{"compound": "AlTaSe4", "space_group": "P-6m2, No. 187", "method": "TPSS", "remark": "doubtful", "electronic DOS in a window of about ±0.4 eV centered on the Fermi energy [states/eV per atom]": 0.683}
{"compound": "B13N2", "space_group": "R-3m, No. 166", "method": "DFT (LDA)", "electronic DOS in a window of about ±0.4 eV centered on the Fermi energy [states/eV per atom]": 0.180}
{"compound": "Cu2SSe", "space_group": "P3m1, No. 156", "system": "-0.75% (0001) biaxial strain", "method": "BLYP", "electronic DOS in a window of about ±0.4 eV centered on the Fermi energy [states/eV per atom]": 0.387, "E_strained − E_unstrained [meV/atom]": 0.881, "average in-plane stress (tensile positive) [GPa]": -0.916}
{"compound": "Mo3ReS6Se2", "space_group": "P3m1", "system": "+4.5% biaxial strain in the (0001) plane", "method": "GFN1-xTB (tight binding)", "remark": "doubtful: it relaxed to a cell whose proportions differ from the given one's by over 8%", "electronic DOS in a window of about ±0.4 eV centered on the Fermi energy [states/eV per atom]": 0.255, "E_strained − E_unstrained [meV/atom]": 38.35, "average in-plane stress (tensile positive) [GPa]": 7.054}
{"compound": "Fe2PCl", "space_group": "P4mm, No. 99", "method": "rev-vdW-DF2", "remark": "doubtful", "electronic DOS in a window of about ±0.4 eV centered on the Fermi energy [states/eV per atom]": 0.778}
{"compound": "HfZr2N3", "space_group": "C2/m, No. 12", "system": "+2.25% [100]/[010] shear strain", "method": "DFT (PBEsol)", "electronic DOS in a window of about ±0.4 eV centered on the Fermi energy [states/eV per atom]": 0.314, "E_strained − E_unstrained [meV/atom]": 3.150, "shear component of the stress tensor [GPa]": 3.747}
{"compound": "V2TaNbO8", "space_group": "C2/m, No. 12", "system": "+3% [100] uniaxial strain", "method": "DFT (PBEsol)", "electronic DOS in a window of about ±0.4 eV centered on the Fermi energy [states/eV per atom]": 0.521, "spin polarisation near the Fermi level [%]": 86.05, "highest spin magnetic moment among all atomic sites [Bohr magnetons]": 1.655}
{"compound": "NiO", "system": "sheet", "method": "DFT (PBEsol)", "electronic DOS in a window of about ±0.4 eV centered on the Fermi energy [states/eV per atom]": 0.947, "spin polarisation near the Fermi level [%]": -47.22, "highest spin magnetic moment among all atomic sites [Bohr magnetons]": 0.858}
{"compound": "Ta4Co6RhCu", "space_group": "Cm", "system": "-0.8% biaxial strain in the (100) plane", "method": "DFT (PBEsol)", "electronic DOS in a window of about ±0.4 eV centered on the Fermi energy [states/eV per atom]": 1.258, "spin polarisation near the Fermi level [%]": -8.17, "highest spin magnetic moment among all atomic sites [Bohr magnetons]": 0.894, "E_strained − E_unstrained [meV/atom]": 2.332, "average in-plane stress (tensile positive) [GPa]": -3.718}
{"compound": "Hf5N5O2", "space_group": "C2/m", "method": "DFT (LDA)", "electronic DOS in a window of about ±0.4 eV centered on the Fermi energy [states/eV per atom]": 0.126}
{"compound": "Sn3Ge3As8", "space_group": "R-3m, No. 166", "system": "external pressure of 2 GPa", "method": "DFT (r2SCAN)", "electronic DOS in a window of about ±0.4 eV centered on the Fermi energy [states/eV per atom]": 0.491}
{"compound": "ZnMn2Te3", "space_group": "P-3m1", "method": "DFT (r2SCAN)", "electronic DOS in a window of about ±0.4 eV centered on the Fermi energy [states/eV per atom]": 0.096, "highest spin magnetic moment among all atomic sites [Bohr magnetons]": 4.324}